Calculated properties

* Bi₂Ra₆O₁₁ [P1]: DFT-r2SCAN mass density 8.27 g/cm3, energy relative to competing phases -9 meV/atom, cohesive energy (E_coh) 4.49 eV per atom
* VThN₃ [R3c]: DFT-r2SCAN compression modulus 167 GPa
* CoLaN [P4₂/mmc], double counting: following, bands: pbesol, kelvin: 600: PBEsol+DMFT at 600 K magnetic-ion character at the poorer band edge in DMFT, set to 0 if gapless or if a wide band determines the gap 0.00 %
* Sc2NiCu [Amm2], (001) surface, no spin: DFT-r2SCAN surface energy σ 1.22 J/m^2
* Ta₂O₇C [P2₁/c]: DFT-r2SCAN E_form -2.58 eV per atom
* BaWCu2 [P-3m1]: DFT-r2SCAN E_form 0.05 eV per atom
* SnTiSi [Fdd2]: DFT-r2SCAN E_form -0.23 eV per atom
* Na3Ni7Al6O24 [Amm2]: DFT-r2SCAN E_form -1.92 eV per atom
* TiSi3 [Cmcm]: DFT-r2SCAN mass density 3.77 g/cm3, energy relative to competing phases 341 meV/atom, cohesive energy (E_coh) 4.74 eV per atom, density of states at the Fermi level 0.35 per eV per atom
* Cs4VS4 [P42/nmc]: DFT-HSE06 calculated bandgap 1.89 eV
* Zn₃Fe₃As₄ [Pmc2₁]: r2SCAN+rVV10 mass density 6.57 g/cm3, energy relative to competing phases 110 meV/atom, cohesive energy (E_coh) 3.25 eV per atom, density of states at the Fermi level 0.18 per eV per atom
* PtRh₅Co₄ [Amm2]: DFT-r2SCAN compression modulus 242 GPa
* TcNd₆O₁₂ [R3̄]: DFT-r2SCAN E_form -3.24 eV per atom
* BiAu₂AgO [P4/nmm]: r2SCAN+rVV10 mass density 14.01 g/cm3, energy relative to competing phases 208 meV/atom, cohesive energy (E_coh) 3.52 eV per atom, density of states at the Fermi level 0.25 per eV per atom
* ZrInTbS₅ [C2/m]: r2SCAN+rVV10 volume 21.8 Å3/atom
* BeY₂Si₂ [Cmcm]: DFT-r2SCAN (remark: the magnetic order is undecided) maximum on-site magnetic moment 0.16 μB, μ_0M_s 0.00 T, Fermi-level spin polarization magnitude 0.00 %, ferromagnetic stabilization energy relative to the lowest competing magnetic order -3 meV per magnetic atom